formula  space group  case  functional  volume [Å³/atom]
sodium uranium oxide Na4UO5  I4/m  +0.75% [001] uniaxial strain  r2SCAN meta-GGA  13